M-phase (P21/c) ZrO$_{2}$ (001) film with 6 layers of metal ions and vacuum on both sides, 2×1 cell, bare faces, 1 calcium in place of zirconium and 1 oxygen vacancy per 54 Å² cell, dopants in the middle layers by r2SCAN+rVV10 (remark: not checked against measurements; the doped film is only metastable) -> average effective coordination number of Ca 5.8, average Ca–ligand distance in the first coordination shell 2.313 Å, average q$_{Bader}$(Ca) 1.59 e, minimum distance between Ca and the oxygen vacancy 2.55 Å, mean bond-vector change far from the dopant atoms 0.11 Å